Calculated properties

At the r2SCAN meta-GGA level, a dilute Zn solute in C40 NbSi2 (P6222) shows a solution energy of Zn of 0.53 eV, a solution energy of Zn referenced to its chemical potential at saturation of 0.53 eV and a V(cell with one Zn solute) − V(pristine cell) of 2.6 Å^3.